Calculated properties

Calculations on Mn$_{4}$NbGa$_{3}$ in I4/mmm with SCAN yield a density of states within about 0.2 eV of the Fermi level of 0.427 states/eV per atom, a spin polarisation near the Fermi level of -15.63 % and a largest spin moment on one atom of 3.399 μB.
Calculations on Si4CSn3 in Pmm2 (-1% biaxial strain in the (001) plane) with TM yield a density of states within about 0.2 eV of the Fermi level of 0.151 states/eV per atom.
Calculations on Hg$_{4}$Cu$_{3}$ in I4/mmm with HISS (remark: doubtful: it relaxed to a cell whose proportions differ from the given one's by over 8%) yield a density of states within about 0.2 eV of the Fermi level of 0.204 states/eV per atom.
Calculations on CoPd4Ni2Cu in P4mm (-1% biaxial strain in the (001) plane) with HSE06 (remark: doubtful: it relaxed to a cell whose proportions differ from the given one's by over 8%) yield a density of states within about 0.2 eV of the Fermi level of 0.434 states/eV per atom, a spin polarisation near the Fermi level of -56.84 %, a largest spin moment on one atom of 2.299 μB, an energy relative to the unstrained cell of 0.015 meV/atom and a mean in-plane stress, positive in tension of 0.051 GPa.
With r²SCAN+SOC, we obtain for TaNi in Pm$\bar{3}$m (remark: doubtful: a missing or small moment may come from starting with too little spin, or none) a density of states within about 0.2 eV of the Fermi level of 1.320 states/eV per atom.
With optB88-vdW, we obtain for MgHg$_{2}$Te$_{3}$ in P$\bar{3}$m1 (lattice parameters set to CdHg$_{2}$Te$_{3}$ values) a density of states within about 0.2 eV of the Fermi level of 0.566 states/eV per atom.
With rev-vdW-DF2, we obtain for Sn$_{2}$ZrS$_{4}$Te$_{2}$ in P$\bar{3}$m1 a density of states within about 0.2 eV of the Fermi level of 0.387 states/eV per atom.
With LDA, we obtain for Nb$_{7}$Mo in P4/mmm a density of states within about 0.2 eV of the Fermi level of 1.186 states/eV per atom.
Calculations on W$_{2}$TaSe$_{4}$Te$_{2}$ in P3m1 with LDA yield a density of states within about 0.2 eV of the Fermi level of 0.535 states/eV per atom.
With PBEsol, we obtain for HfNbCoGe$_{2}$ in C2/m (+2% equibiaxial strain in (001), other strain components zero) a density of states within about 0.2 eV of the Fermi level of 0.589 states/eV per atom, an energy relative to the unstrained cell of 15.04 meV/atom and a mean in-plane stress, positive in tension of 7.627 GPa.
Calculations on Mg$_{3}$Y$_{2}$CuAu in Amm2 with PBEsol yield a density of states within about 0.2 eV of the Fermi level of 0.621 states/eV per atom.
Calculations on Ru$_{2}$NiGa$_{2}$ in I4mm with LDA yield a density of states within about 0.2 eV of the Fermi level of 1.310 states/eV per atom.